Computed values

Calculations on neutral Va_Ga (next to 8 Ta) in Ta6Ga5 (P6_3/mmc, No. 194) (44-atom cell, Ta-rich) with HSE06 (remark: doubtful: it includes the strain energy of another functional's geometry) yield a formation enthalpy of 2.5 eV.
Calculations on neutral Va_Sb (site 2 of 6) in ordered In0.125Ga0.875As0.25Sb0.75 (P1, No. 1) (32-atom cell, from the pure elements) with LDA (remark: doubtful: it includes the strain energy of another functional's geometry) yield a formation enthalpy of 3.2 eV.